First-principles data

With r²SCAN ΔSCF on HSE06 geometries, we obtain for an O atom (bonded to 1 H at 0.98 Å, 1 Ga at 1.91 Å and 1 Zn at 2.04 Å; bonded to the added H; 1.6 Å into the amorphous InGa3Zn2O8 from the interface) at Sn on Ga's site with added H (charge 0; 1.1 Å into the amorphous InGa3Zn2O8 from the interface) in a stack of non-crystalline Al2O3 layer over a non-crystalline InGa3Zn2O8 underlayer (remark: atoms' shifts narrowly missed their lab check; one small model of the interface) an O 1s BE shift (reference: mean peak position inside the amorphous InGa3Zn2O8, defect absent) of 0.51 eV.